Simulation summary

hexagonal La2O3 in P-3m1, H_i-Vac_O, charge -2, spin 3/2, on the O site with 4 La at a mean 2.39 Å, about C3v symmetry, nucleus: La with 6 O at 2.41 to 2.78 Å, with the most spin / HSE06 (remark: hardly checked against measurements for such a metal; the ground state is unsure; the orbital term is left out, and may be large; the isotropic part lacks core polarization) / A_iso(¹³⁹La): 170 MHz / ¹³⁹La dipolar hyperfine term A_dip (A∥ = A_iso + 2A_dip): 4.33 MHz
monoclinic HfO2 in P21/c, La on Hf's site next to a vacancy of O, charge -2, spin 1/2, on the O site with 3 Hf at a mean 2.08 Å, about C1 symmetry, nucleus: La with 7 O at 2.25 to 3.15 Å, part of the defect, 3.49 Å from the atom with the most spin / DD-PBE0 on HSE06 geometries (remark: hardly checked against measurements for such a metal; the isotropic part lacks core polarization) / A_iso(¹³⁹La): -27.8 MHz / ¹³⁹La dipolar hyperfine term A_dip (A∥ = A_iso + 2A_dip): 6.03 MHz
HfZrO4 in Pc, La on Hf's site, polar orthorhombic phase, Hf and Zr in alternate (001) planes, charge +2, spin 3/2, about C1 symmetry, nucleus: La with 8 O at 2.29 to 2.95 Å, part of the defect, 4.66 Å from the atom with the most spin / DD-PBE0 on HSE06 geometries (remark: a lower, rearranged state exists; the defect's images may have set the spin's place; the isotropic part lacks core polarization) / A_iso(¹³⁹La): 44.9 MHz / ¹³⁹La dipolar hyperfine term A_dip (A∥ = A_iso + 2A_dip): 13.5 MHz